First-principles data

compound; symmetry; method; result
K8Ag2MoS8; Cc; r²SCAN; formation energy -1.0 eV atom⁻¹
YBeVO4; P21/m; HSE06; calculated smallest direct band-gap energy Eg,dir 3.13 eV